| Formula | Space group | Theory | Result |
|---|---|---|---|
| TaCuAl | I4mm, No. 107 | r2SCAN meta-GGA | electronic density of states near the Fermi level (within about 0.2 eV) 0.390 states/eV per atom; average electron speed at the Fermi level 5.444 10⁵ m/s; direction-averaged Drude plasma frequency 4.891 eV; ab-plane unscreened plasma frequency 5.657 eV; free-carrier plasma energy in the c direction 2.786 eV; orientationally averaged ρλ figure of merit 12.71 10⁻¹⁶ Ω m² |
| Ag2CdSiS2Se2 | Fmm2 | GGA-PBEsol | lowest optical phonon frequency at Γ (imaginary shown as negative) 28.90 cm^-1 |
| CdGa₂Te₂Se₂ | C2, No. 5 | HSE12 | calculated smallest valence-to-conduction band gap at the same k-point 2.158 eV |
| InGaPAs | Pmm2, No. 25 | r²SCAN+D4 | mean atomic volume 23.9 A^3/atom |